First-principles data

DFT (r2SCAN) gives ordered CaPd$_2$Sb$_{1.5}$As$_{0.5}$ (space group P$\bar{4}$m2, #115) an E$_f$ of -0.8 eV/atom.